Calculated properties

1. As2Cd3HgP3Sb3 (space group P1, No. 1): hybrid DFT (HSE06) formation energy -0.05 eV/atom